| compound | system | theory | remark | stable charge q for EV ≤ EF ≤ EC of Si [e] |
|---|---|---|---|---|
| O interstitial near the Si(111) interface with SiO₂ | 0.6 Å into the Si from interface 1, bonded to 2 Si at charge 0, bonded to 2 Si at charge -2 | HISS | one site in one model; shallow levels aren't counted | 0.00 |
| an O vacancy near the interface of Hf0.5Zr0.5O2/SiO2 on Si(001) | 1.3 Å into the amorphous SiO2 from interface 4, the lower (001) face of Si against SiO2, at a site bonded to 2 Si | hybrid DFT (HSE06) | one site in one model; shallow levels aren't counted | 0.00 |